First-principles data

InZnNb₄Hf₄ (Cmmm) by AM05 (remark: doubtful: it includes the strain energy of another functional's geometry) => enthalpy of formation -0.11 eV atom⁻¹
ordered Sn₀.₂₅Ge₀.₇₅ (Imm2) by LDA (remark: doubtful: it includes the strain energy of another functional's geometry) => enthalpy of formation 0.07 eV atom⁻¹
Cu₃Ta (P6₃/mmc) by PBEsol => enthalpy of formation 0.16 eV atom⁻¹
ordered Al₀.₇₅In₀.₂₅Te (Pm3̄m) by RPA@r2SCAN => enthalpy of formation -0.29 eV atom⁻¹
SnPbS2 (R-3m) by rSCAN (remark: doubtful: it includes the strain energy of another functional's geometry) => enthalpy of formation -0.55 eV atom⁻¹
CdRb₂Cs₂P₂ (R3̄m) by optB88-vdW => enthalpy of formation -0.52 eV atom⁻¹
PbFeAg₂S₄ (Fmm2) by r2SCAN => enthalpy of formation -0.34 eV atom⁻¹
Zn₄PbS₄Te (R3m) by LDA => enthalpy of formation -0.64 eV atom⁻¹
ordered Mo₀.₅W₀.₅C (P6₃/mmc) by SCAN (remark: doubtful: it includes the strain energy of another functional's geometry) => enthalpy of formation 0.01 eV atom⁻¹
Ga₂In₃AgS₄Se₄ (P4̄) by HSE06 => enthalpy of formation -0.65 eV atom⁻¹
NaLiBe2Sb2 (P-3m1) by PBEsol => enthalpy of formation -0.20 eV atom⁻¹
Cd₂SiO₄ (I4̄2d) by HSE06 (remark: doubtful: it includes the strain energy of another functional's geometry) => enthalpy of formation -1.93 eV atom⁻¹